First-principles data

formula; space group; case; functional; remark; highest Γ-point phonon frequency [1/cm]
C1 Se2; #205; at 1.5 gigapascals; r2SCAN+rVV10; without LO-TO splitting; 1313
Ga2 Rh2 Sn1; #164; -; PET-OMAD-S (machine-learned potential); without LO-TO splitting; 233
Mo1 Rh2 Ta1 Ti2; #99; -; GGA-PBEsol; without LO-TO splitting; 265
S3 Sn4 Te1; #12; -; PET-OMat-S (machine-learned potential); without LO-TO splitting; 183
Ca8 Cd1 Ga1 Zn6; #65; -; PET-OMat-S (machine-learned potential); without LO-TO splitting; 183
C4 Hf5 N2 Ti1; #12; -; PET-OMat-S (machine-learned potential); without LO-TO splitting; 704
Ge3 Se1 Te2; #139; -; GGA-PBEsol; without LO-TO splitting; 125
H6 Mg1 Pb1 Sr1; #156; -; N12; without LO-TO splitting; 1291
Al3 As2 P1; #164; -; GGA-PBEsol; without LO-TO splitting; 313
Ca1 Cu2 La1 Si4; #38; -; GGA-PBEsol; without LO-TO splitting; 408
Bi4 P3 Se1; #6; -; r²SCAN; without LO-TO splitting; 265
Hf3 Pt1; #223; -; HSE; without LO-TO splitting; 192